DFT results

Crystal & System & Theory & Minimum Te-H distance [Å] & Distance between the tellurium and nitrogen atoms [Å] \\
\hline
gaseous TeH(NHMe)⁻ & doublet, in loosely held pieces, anion of: hydrido(methylamido)tellurium & ωB97X-D3(BJ) & 1.661 & 3.833 \\